First-principles data

1. HF-induced Hf–O bond scission in Hf(OH)3-OSi(OH)3 (a cluster representing hafnium silicate) in water, with 3 extra explicit water molecules and 1 M etchant, route where the new group first attaches to the metal: ωB97M-V/SMD//B3LYP-D4 (remark: this method missed its lab check; includes the metal's uptake of water; the metal may hold too few waters; forms with a further bridge, which can be much lower, were left out) ΔEel(separated reactants → reactant complex) -140.3 kJ mol⁻¹, ΔE_elec of TS1 (Hf-F formation) vs. separated reactants -98.3 kJ mol⁻¹, relative electronic energy of IM1 with the bond uncleaved and a new non-water group on the metal center (separated reactants as zero) -178.9 kJ mol⁻¹, relative electronic energy of TS2 (2 H transfers, separated reactants as zero) -121.5 kJ mol⁻¹, ΔE_elec (separated reactants → Int2, bond intact, new metal-bound group other than H2O) -140.1 kJ mol⁻¹, electronic energy change from the separated reactants to transition state 3 (Hf-O bond dissociation) -109.4 kJ mol⁻¹